Calculations on a (11$\bar{2}$0)-oriented surface of β-copper(I) chloride (film thickness 3.7 Å) with DFT-LDA yield a surface energy per unit area of 0.3 J m⁻². With GGA-PBEsol, we obtain for a neutral missing Sb atom in In$_{3}$P$_{2}$Sb (#156) (24 atoms per supercell) an average nearest-neighbor outward relaxation at the defect site of -0.247 angstrom and a largest host-atom relaxation distance of 0.487 angstrom. Calculations on Mg$_{2}$SnSiN$_{4}$ (#6) with GGA-PBE (remark: doubtful: it includes the strain energy of another functional's geometry) yield an enthalpy of mixing ΔH$_{mix}$ from the P3m1 end members MgSiN$_{2}$ and MgSnN$_{2}$ of -5.150 meV atom⁻¹. Calculations on a (001)-oriented surface of NiO (nickel(II) oxide) (#225) (film thickness 12.3 Å) with PET-OMAD-S (machine-learned potential) yield a surface energy per unit area of 0.5 J m⁻². With GGA-PBE, we obtain for Sb substituting for Sn in SnGe$_{5}$Si$_{2}$ (#156) (substitution level 1/4) a lattice parameter a of 4.104 angstrom, a c-axis length of 13.46 angstrom, a ⟨d⟩ from the doped site to its 4 NNs of 2.642 angstrom and a volumetric strain based on volume per atom of 0.457 %. Calculations on a (11$\bar{2}$0)-oriented surface of Al$_{2}$PAs (#160) (film thickness 11.8 Å) with HSEsol yield an electron affinity χ of 4.3 eV. Calculations on a neutral missing Au atom in PtAuIn$_{4}$ (#166) (24 atoms per supercell) with GGA-PBEsol yield a density of electronic states g(E) within roughly 0.4 eV on either side of the Fermi level of 0.407 states/eV per atom. Calculations on Mo$_{3}$C$_{2}$P (#155) with GGA-PBE yield a lattice parameter a of 5.280 angstrom and a c-axis length of 8.841 angstrom. With DFT-LDA, we obtain for a neutral missing O atom (next to 2 Nb) in ZrNbO$_{4}$ (#115) (pure-element reservoirs, 24-atom supercell) (remark: doubtful: it includes the strain energy of another functional's geometry) a formation energy E$_{f}$ of 5.3 eV. Calculations on ZnCl$_{2}$ (zinc chloride) (#166) with DFT-LDA yield a calculated minimum direct energy gap of 3.962 eV. Calculations on N substituting for O (next to 1 Ge and 2 Hf) in HfGeO$_{4}$ (hafnium germanate) (#65) (6.25% N-doped) with GGA-PBE yield a lattice parameter a of 6.573 angstrom, a lattice constant b of 6.700 angstrom, a c-axis length of 3.091 angstrom, a ⟨d⟩ from the doped site to its 3 NNs of 2.053 angstrom and a volumetric strain based on volume per atom of 0.729 %. Calculations on a (11$\bar{2}$0)-oriented surface of Ga$_{2}$AlAs$_{3}$ (#156) (film thickness 10.0 Å) with r²SCAN yield an electron affinity χ of 4.2 eV. With GGA-PBE, we obtain for a (11$\bar{2}$0)-oriented surface of Sr$_{2}$H$_{3}$I (#164) (film thickness 8.5 Å) a slab thickness between the outermost nuclei of 6.904 angstrom and a minimum distance between any two atoms of 2.354 angstrom. Calculations on TaZrN (#129) with GGA-PBE (remark: doubtful: it includes the strain energy of another functional's geometry) yield an enthalpy of formation of -0.8 eV atom⁻¹. With GGA-PBE, we obtain for TaNbO$_{5}$ (#26) an enthalpy of mixing ΔH$_{mix}$ from the Pbam end members Ta$_{2}$O$_{5}$ and Nb$_{2}$O$_{5}$ of 1.612 meV atom⁻¹. Calculations on Al substituting for Si (site 4 of 10) in Ge$_{2}$Si$_{5}$ (#160) (substitution level 1/30) with optB88-vdW (remark: doubtful: it includes the strain energy of another functional's geometry) yield an energy of substitution of 0.3 eV. Calculations on a (010)-oriented surface of Al$_{4}$AsSb$_{3}$ (#8) (film thickness 6.4 Å) with GGA-PBEsol yield a mean distance to the closest neighbouring atom of 2.562 angstrom, a slab thickness between the outermost nuclei of 4.926 angstrom and a minimum distance between any two atoms of 2.437 angstrom. Calculations on Au$_{3}$NbSeS$_{3}$ (#160) with GGA-PBE yield an average volume per atom of 27 Å³ per atom. Calculations on neutral interstitial Se in WMo$_{3}$Se$_{8}$ (#187) (pure-element reservoirs, 36-atom supercell) with PET-OMat-S+D3(BJ) (machine-learned potential) yield a formation energy E$_{f}$ of 2.3 eV. With LAK, we obtain for a (100)-oriented surface of orthorhombic magnesium silicon nitride (film thickness 13.3 Å) an electron affinity χ of 2.4 eV. Calculations on a (110)-oriented surface of cubic cadmium sulphide (#216) (film thickness 4.2 Å) with GGA-PBE yield an IP of 6.0 eV. In the lab, CdS (phase not stated) shows an ionisation energy of 6.7 eV (single crystal, (110) face, 1x1 surface). Calculations on the (100) surface of BVS4 (I-4) (5.0 Å film) with GGA-PBEsol yield a surface energy per unit area of 0.0 J m⁻². With PW91, we obtain for a (010)-oriented surface of LiAsSe$_{2}$ (#9) (film thickness 5.4 Å) an IP of 5.3 eV. With GGA-PBE, we obtain for N substituting for O in titanium dioxide (anatase) (substitution level 1/20) a net spin magnetisation per cell of 1 μB and a max. atomic spin moment m$_{s}$ of 0.475 μB.